Simulation summary

1. LiY₂Ti₂O₅S₂ in Immm: DFT (r2SCAN) saturation magnetization 0.055 T, spin polarization P at the Fermi energy 36 %
2. MgRhGa₂ in P2₁/c: DFT (r2SCAN) optical dielectric constant (real part, 633 nm) 6.1, imaginary dielectric function ε2(633 nm) 23
3. YNi₂Al₃ in Cmcm: DFT (r2SCAN) Ni–Al nearest-neighbor distance 2.35 Å, Y–Al nearest-neighbor distance 3.06 Å
4. Mo₃Te₂Se₄ in P3m1: r2SCAN+rVV10 electron density-of-states effective mass 2.3 m_e, CB effective density of states at 300 K 8.5e+19 per cm³, energy of the next conduction band above the lowest one 0.01 eV, hole effective mass 1.2 m_e, mdh* 3.2 m_e, NV (300 K) 1.4e+20 per cm³
5. PdGaSn₃ in C2/m, 119Sn Mössbauer spectroscopy: DFT (r2SCAN) average isomer shift relative to CaSnO₃ or SnO₂ 2.55 mm/s
6. Y₈CoIr₂ in C2/m: DFT (r2SCAN) shear modulus μ 21.9 GPa, Young's modulus 58.1 GPa, Poisson's ratio (μ) 0.33, density 6.15 g cm⁻³, bulk modulus 56.4 GPa, universal anisotropy 0.30
7. Os3Al2Si3 in P-1: DFT (r2SCAN) electron density-of-states effective mass 1.3 m_e, CB effective density of states at 300 K 3.6e+19 per cm³, energy of the next conduction band above the lowest one 0.53 eV, hole effective mass 0.33 m_e, mdh* 0.38 m_e, NV (300 K) 5.8e+18 per cm³
8. Y2Cu4Ga3Si in P-4m2: DFT (r2SCAN) V/N 16.5 A^3/atom
9. Ca₃Mg₅Ag in P-62m: DFT (r2SCAN) formation energy per atom -0.10 eV/atom
10. Y₄Ga₂O in I4/mmm: DFT (r2SCAN) unscreened Drude plasma frequency ħω_p 1.63 eV, smallest eigenvalue of the unscreened plasma frequency tensor 1.46 eV, energy of the lowest plasmon mode 12.87 eV, fraction of incident sunlight absorbed by an opaque specimen 48 %, fraction of daylight transmitted by a 10-nm-thick film 35 %, hyperbolic spectral bandwidth Δ(ħω) 0.00 eV
11. Na2MnCl5 in Cmcm: r2SCAN+U+rVV10 mean Na Bader volume 9.3 Å3, mean Mn Bader volume 9.8 Å3, mean Cl Bader volume 32.8 Å3
12. EuGe2VO7 in C2: hybrid DFT (HSE06) magnitude of the largest Eu magnetic moment within atomic spheres 5.93 Bohr magnetons, magnitude of the largest V magnetic moment within atomic spheres 1.48 Bohr magnetons
13. CaLa₉Cr₅Ti₅O₃₀ in P1: DFT (r2SCAN) Curie–Weiss temperature -187 K
14. Ba2GaZrSe5 in Cmc21: hybrid DFT (HSE06) calculated electronic band gap 0.00 eV
15. CrTiO4 in P2/c: r2SCAN+U unsigned quadrupole coupling constant (QCC) of Ti 17.2 MHz, highest ν_NQR(Ti) 3.49 MHz
16. Ca2TaWO6 in P21/c: r2SCAN+U V/N 12.3 A^3/atom
17. MnV4S8 in F-43m: DFT (r2SCAN) avg. Bader charge (Mn) 1.25 e, avg. Bader charge (V) 1.56 e, avg. Bader charge (S) -0.93 e
18. NaCo₂F₆ in C2/m: r2SCAN+U electron density-of-states effective mass 9.9 m_e, CB effective density of states at 300 K 7.8e+20 per cm³, separation between the lowest conduction band and the next one of the same spin 2.06 eV, E_CBM(opposite spin) − E_CBM 4.74 eV, hole effective mass 37 m_e, mdh* 19 m_e
19. wurtzite lithium chloride: hybrid DFT (HSE06) calculated smallest direct gap 7.35 eV, calculated energy gap including spin-orbit interaction 7.33 eV; vs expt.: LiCl (NaCl structure, Fm-3m): band gap 9.4 eV; LiCl (phase not stated): band gap 9.4 eV (minimum gap)
20. Fe₅RhIr₂ in I4/mmm: DFT (r2SCAN) formation energy per atom -0.19 eV/atom
21. Sc₂FeSn₆ in Cmmm: DFT (r2SCAN) Sc 3d orbital occupancy per atom 1.9, centroid of the occupied Sc 3d PDOS (EF = 0) -1.66 eV, Fe 3d orbital occupancy per atom 6.8, centroid of the occupied Fe 3d PDOS (EF = 0) -2.68 eV, Sn 5s orbital occupancy per atom 1.5, centroid of the occupied Sn 5s PDOS (EF = 0) -7.43 eV
22. CeCu2P2 in P-3m1: DFT (r2SCAN) electron density-of-states effective mass 5.4 m_e, CB effective density of states at 300 K 3.2e+20 per cm³, energy of the next conduction band above the lowest one 0.15 eV, hole effective mass 1.2 m_e, mdh* 3.3 m_e, NV (300 K) 1.5e+20 per cm³
23. Co5Ga4Al in P4/mmm: DFT (r2SCAN) formation energy per atom -0.26 eV/atom
24. Pd₂Au₆Ga in P-1: DFT (r2SCAN) formation energy per atom -0.13 eV/atom
25. SnAs2O7 in P21/c: r2SCAN shifted to the HSE06 gap direct absorption onset at α = 1 μm⁻¹ 5.14 eV, calculated absorption threshold measured from the band-gap energy 0.36 eV, direct absorption onset at α = 10 μm⁻¹ 5.84 eV, direct-transition absorption coefficient α(589 nm) 0.00 per μm, ideal solar conversion efficiency of a 0.5 micron thick PV cell without phonon-assisted absorption 0.0 %
26. La₅GeSe₄ in I4/m: r2SCAN+rVV10 centroid of the occupied Ge 4p PDOS (EF = 0) -1.65 eV, Se 4p orbital occupancy per atom 4.5, centroid of the occupied Se 4p PDOS (EF = 0) -4.30 eV
27. Pd₄PtInGe in P4/mmm: DFT (r2SCAN) second-order elastic constant C11 225 GPa, second-order elastic constant C12 146 GPa, second-order elastic constant C13 138 GPa, second-order elastic constant C33 230 GPa, second-order elastic constant C44 67.8 GPa, second-order elastic constant C66 77.2 GPa
28. Th2N2Po in I4/mmm: DFT (r2SCAN) Vzz(Th) 34.5 ×10²¹ V/m², Th quadrupolar asymmetry parameter ηQ 0.00, unsigned quadrupole coupling constant (QCC) of Th 2593 MHz, highest ν_NQR(Th) 778 MHz, Vzz(N) 0.67 ×10²¹ V/m², N quadrupolar asymmetry parameter ηQ 0.00
29. Zr5Zn4Ga in P4/mmm: DFT (r2SCAN) bulk modulus 114 GPa
30. La₂Au₃Al₄Sn in P-4m2: DFT (r2SCAN) partial DOS of La 5d states at EF per eV and La atom 0.62, partial DOS of La 4f states at EF per eV and La atom 0.079, partial DOS of Au 5d states at EF per eV and Au atom 0.071, partial DOS of Al 3p states at EF per eV and Al atom 0.27, partial DOS of Sn 5s states at EF per eV and Sn atom 0.030, partial DOS of Sn 5p states at EF per eV and Sn atom 0.18
31. La₃IrGa₃Si₂ in P-62m: DFT (r2SCAN) optical dielectric constant (real part, 633 nm) 12, imaginary dielectric function ε2(633 nm) 24
32. TaV₅Cr₆ in Cmmm: DFT (r2SCAN) Vzz(Ta) 2.19 ×10²¹ V/m², Ta quadrupolar asymmetry parameter ηQ 0.15, unsigned quadrupole coupling constant (QCC) of Ta 168 MHz, highest ν_NQR(Ta) 35.9 MHz